* underdense amorphous InGaZnO4 of density 5.53 g/cm³, O atom (bonded to 1 Ga and 2 Zn at 1.77 to 1.94 Å), defect-free quenched configuration #4: LAK on r2SCAN geometries (remark: such values missed their lab check; a learned potential made the glass; the sign means little, as η is near 1) nuclear quadrupole coupling constant C_Q of ¹⁷O 4.99 MHz